At the DFT (PBEsol) level, a slab cut parallel to the (001) plane of Ga6Ir4Y (about 9 Å thick (on the ordered crystal's own axes), with Cd for the outermost Ga) shows a calculated bandgap of 0.00 eV. According to evGW0@r2SCAN, orthorhombic CdLiRbS2 (F222) has a calculated bandgap of 3.71 eV. At the HSE06+D3 level, a two-dimensional structure of monoclinic InSb3STe5 (Cm) (2 layers) shows a calculated bandgap of 0.70 eV. According to hybrid DFT (HSE06), DyNiSb2 (P4/nmm) has a calculated bandgap of 0.00 eV. At the WC level, a slab cut parallel to the (101) plane of HgTi (about 14 Å thick) shows a calculated bandgap of 0.00 eV. At the r2SCAN+rVV10 level, a tetragonal InPt2Mg(100) slab (I4/mmm) (4.2 Å film) shows a calculated bandgap of 0.00 eV. At the optB88-vdW level, tetragonal SnCo2Mn2Ti2Ge (P-4m2) shows a calculated bandgap of 0.00 eV. According to hybrid DFT (HSE06), an orthorhombic CuPt2(001) slab (Pnma) (8.1 Å film) has a calculated bandgap of 0.00 eV.